AlPO4 (I41, No. 80) by r2SCAN => density 2.47 g/cm³, energy above competing phases 284 meV/atom, cohesive energy 5.63 eV/atom [measured: AlPO4 (phase not stated): density 2566 kg/m³ (298 K)]
Mg2PdPt (I4/mmm, No. 139) by revTPSS => volume 15 Å³/atom
Cu4Bi2O (P21/m, No. 11) by r²SCAN+rVV10 => calculated band gap 0.0 eV
FeTaO4 (P2/c, No. 13) by r²SCAN+U+rVV10 => calculated least direct gap 3.04 eV
Na-ordered γ-NaCo2O4 by r²SCAN+U => volume 11 Å³/atom
NbCrAs2(02-21) surface (P-3m1, No. 164) by r2SCAN => work function 4.6 eV
HgBe4Se5 (I-4, No. 82) by r²SCAN+rVV10 => magnetic moment 0.0 μB/atom
Ni4AlAs3(10-11) surface (P-6m2, No. 187), ISPIN = 1 by r2SCAN => surface energy 1.1 J/m2
Cu4OsNb3O12 (R-3) by r²SCAN+U => shear modulus 76 GPa, Young's modulus 206 GPa
Mn4Rh3Pt (I4/mmm, No. 139) by r²SCAN, harmonic => lowest optical phonon at Γ (negative if imaginary) by r2SCAN 69 cm⁻¹, highest phonon at Γ without the LO shift by r2SCAN 251 cm⁻¹, lowest phonon among the waves that double the cell (negative if imaginary) by r2SCAN 69 cm⁻¹, most imaginary phonon (negative, or 0 if there is none) by r2SCAN 0 cm⁻¹, top of the phonon spectrum by r2SCAN 258 cm⁻¹, mean phonon frequency by r2SCAN 169 cm⁻¹
TiTa2VCr5 (R-3m, No. 166) by r2SCAN => bulk modulus 234 GPa
NiCoSnO5 (P-1, No. 2) by r²SCAN+U+rVV10 => largest atomic moment 1.58 μB, magnetisation 0.15 T
MnTiO4 (Cmmm, No. 65) by r²SCAN+U => density 4.68 g/cm³
Mn2Hf3MoN3 (Cmme) by r2SCAN => density 11.36 g/cm³, energy above competing phases 82 meV/atom, cohesive energy 6.27 eV/atom, states at Fermi level 0.43 per eV per atom
HfF4 (P21/c, No. 14) by r²SCAN+rVV10 => density 7.28 g/cm³, cohesive energy 6.17 eV/atom [measured: HfF4 (C2/c): cohesive energy 5.97 eV per atom (heats of formation); HfF4 (monoclinic, C2/c): density 7.13 g/cm³]
MnAgAl2 (P4/mmm, No. 123) by r2SCAN => formation energy -0.2 eV/atom
SrPb2 (P-3m1, No. 164) by r²SCAN+rVV10 => magnetic moment 0.0 μB/atom
Ta2MoFe6 (R-3m, No. 166) by r2SCAN => density 10.95 g/cm³, energy above competing phases 50 meV/atom, cohesive energy 5.53 eV/atom, states at Fermi level 0.68 per eV per atom
CrVO4-type TiPO4, double counting: following, bands: pbesol, kelvin: 600 by PBEsol+DMFT at 600 K => share of one kind of magnetic ion in the states at the poorer edge of the gap by DMFT 92 %
ScAlP (I4/mmm, No. 139) by r²SCAN+rVV10 => magnetic moment 0.0 μB/atom
BaCrS2 (P4/nmm, No. 129) by r2SCAN => formation energy -1.7 eV/atom
Mg2CoSe3 (P4/nmm, No. 129) by r²SCAN+rVV10 => magnetic moment 0.0 μB/atom
Y2ScZrO5N (P31m, No. 157) by diffusion Monte Carlo on cohesion (with LDA's fixed nodes) => cohesive energy by diffusion Monte Carlo 7.24 eV per atom
LuFe12B6 (R-3m) by r2SCAN => density 7.70 g/cm³, energy above competing phases 98 meV/atom, cohesive energy 5.31 eV/atom, states at Fermi level 0.55 per eV per atom
Sr3AlWN5 (P21, No. 4) by r2SCAN => magnetic moment 0.0 μB/atom
MnFe6In4AlO18 (P1, No. 1) by r²SCAN+U+rVV10 => density 5.97 g/cm³, energy above competing phases 61 meV/atom
SrCa4Si2 (I4/mmm) by r2SCAN (remark: the magnetic order is undecided) => magnetic moment 0.0 μB/atom
GeSbSe4 (C2/c, No. 15) by r²SCAN+rVV10 => formation energy -0.3 eV/atom
CoPdAu6 (Fm-3m, No. 225) by PBEsol => bulk modulus 173 GPa
PrEuTiO4 (P21/c, No. 14) by r²SCAN+U => formation energy -3.4 eV/atom
LiVF3 (P6322) by r2SCAN => magnetic moment 0.0 μB/atom
FeNi3Al2 (P-3m1) by r2SCAN => shear modulus 46.2 GPa, Young's modulus 128 GPa